Ti6TeS [Amm2] (1 + 1 superlattice) was studied in LDA (remark: doubtful: it includes the strain energy of another functional's geometry), where its formation enthalpy equals -0.64 eV atom⁻¹.